Simulation summary

Calculations on GeSi₂ (#12) with DFT (PBE) yield a shortest distance between two atoms other than H of 2.357 Å.
Calculations on SnGeSi (#12) with DFT (PBEsol) yield a shortest distance between two atoms other than H of 2.350 Å.
With DFT (PBEsol), we obtain for Si (#12) a shortest distance between two atoms other than H of 2.316 Å.
Calculations on ordered Sn₀.₂₅Si₀.₇₅ (#10) with r2SCAN meta-GGA yield a shortest distance between two atoms other than H of 2.334 Å.
With DFT (PBE), we obtain for Si3GeSn2 (Cm) a shortest distance between two atoms other than H of 2.370 Å.
Calculations on ordered Sn₀.₅Ge₀.₅ (#11) with DFT (PBE) yield a shortest distance between two atoms other than H of 2.518 Å.